Simulation summary

Ca$_8$As$_5$P [I$\bar{4}$, no. 82]
functional: r²SCAN+rVV10
stiffness coefficient c$_{16}$: -2.5 GPa

Sr2HfRuO6 [Fm-3m, no. 225]
functional: r2SCAN meta-GGA
stiffness coefficient c$_{11}$: 359 GPa
stiffness coefficient c$_{12}$: 95.7 GPa
stiffness coefficient c$_{44}$: 68.1 GPa

SrMn$_2$(PO$_4$)$_2$ [P$\bar{1}$, no. 2]
functional: r²SCAN+U
stiffness coefficient c$_{24}$: 11.1 GPa
stiffness coefficient c$_{25}$: 5.5 GPa
stiffness coefficient c$_{26}$: -3.4 GPa
stiffness coefficient c$_{34}$: -5.1 GPa
stiffness coefficient c$_{35}$: -19.1 GPa
stiffness coefficient c$_{36}$: 0.5 GPa

Cu$_6$OF$_{11}$ [P1, no. 1]
functional: r2SCAN meta-GGA
stiffness coefficient c$_{24}$: -1.8 GPa
stiffness coefficient c$_{25}$: -8.0 GPa
stiffness coefficient c$_{26}$: -8.8 GPa
stiffness coefficient c$_{34}$: -0.5 GPa
stiffness coefficient c$_{35}$: -18.5 GPa
stiffness coefficient c$_{36}$: 3.1 GPa

CaLaFeSbO$_6$ [P1, no. 1]
functional: r²SCAN+U
stiffness coefficient c$_{44}$: 68.9 GPa
stiffness coefficient c$_{55}$: 59.5 GPa
stiffness coefficient c$_{66}$: 62.2 GPa
stiffness coefficient c$_{14}$: -1.7 GPa
stiffness coefficient c$_{15}$: 1.7 GPa
stiffness coefficient c$_{16}$: 11.8 GPa

Ag$_2$GeSeS$_2$ [Cmc2$_1$, no. 36]
functional: r2SCAN meta-GGA
stiffness coefficient c$_{44}$: 12.5 GPa
stiffness coefficient c$_{55}$: 13.2 GPa
stiffness coefficient c$_{66}$: 13.0 GPa

IrPtGe$_6$S$_2$ [P$\bar{1}$, no. 2]
functional: r2SCAN meta-GGA
stiffness coefficient c$_{44}$: 30.3 GPa
stiffness coefficient c$_{55}$: 52.7 GPa
stiffness coefficient c$_{66}$: 42.8 GPa
stiffness coefficient c$_{14}$: -0.7 GPa
stiffness coefficient c$_{15}$: -0.4 GPa
stiffness coefficient c$_{16}$: -2.6 GPa

TbCl2F [C2/c, no. 15]
functional: r2SCAN meta-GGA
stiffness coefficient c$_{46}$: -16.2 GPa